Calculated properties

- In6S7(101) surface (P21/m): r²SCAN surface energy σ 0.30 J m-2
- CsLaTi2O6(100) surface (Pm-3m): r²SCAN+rVV10 (remark: may be polar) surface energy σ 0.81 J m-2
- Zn15Hf16OsO48(101) surface (P1): r²SCAN (remark: may be polar) surface energy σ 1.62 J m-2
- Hf2Ru5Ga2(0001) surface (P-3m1): r²SCAN surface energy σ 2.28 J m-2
- Sr2La3Ge3(0001) surface (P63/mcm): r²SCAN surface energy σ 0.63 J m-2
- CoFe5N6 (C2), (10-2) surface: r²SCAN surface energy σ 1.61 J m-2
- Ba3Th2Ge3 (P63/mcm), (11-20) surface: r²SCAN+rVV10 surface energy σ 0.69 J m-2
- Al2SbAs (R3m), (11-20) surface: r²SCAN+rVV10 surface energy σ 0.77 J m-2
- AgCuI2(114) surface (I-42d): r²SCAN+rVV10 (remark: perhaps lowered by a distortion) surface energy σ 0.25 J m-2
- Al2Ti5N3(01-15) surface (R-3m): r²SCAN surface energy σ 1.98 J m-2
- Bi4Al5Ir3O18(001) surface (P2): r²SCAN surface energy σ 1.51 J m-2
- W2Cr3Ga (P-3m1), (10-13) surface: r²SCAN surface energy σ 3.02 J m-2
- Ba4NiO6 (R-3c), (21-31) surface, no spin: r²SCAN+rVV10 (remark: may be polar) surface energy σ 1.07 J m-2
- SrGeN2 (I-42d), (110) surface: r²SCAN surface energy σ 1.19 J m-2
- Nb11VSi11B(121) surface (Imm2): r²SCAN surface energy σ 1.84 J m-2
- Na16Hg3Te8 (R-3m), (0001) surface: r²SCAN+rVV10 surface energy σ 0.26 J m-2
- K2BaSiTe4 (I-42m), (100) surface: r²SCAN+rVV10 surface energy σ 0.34 J m-2
- Cu(NO3)2(100) surface (Pbca): r²SCAN+U+rVV10 surface energy σ 0.26 J m-2
- HoPt (Cmcm), (111) surface: r²SCAN surface energy σ 1.17 J m-2
- Sr29La2O32(100) surface (Cmmm): r²SCAN surface energy σ 0.63 J m-2
- SiB4CP4 (Cm), (10-1) surface: r²SCAN+rVV10 (remark: may be polar) surface energy σ 2.60 J m-2
- Sc2WAl3(12-32) surface (R-3m): r²SCAN surface energy σ 1.94 J m-2
- TaNb2O6 (P42/mnm), (110) surface: r²SCAN surface energy σ 1.15 J m-2
- TeSe(011) surface (P1): r²SCAN+rVV10 surface energy σ 0.27 J m-2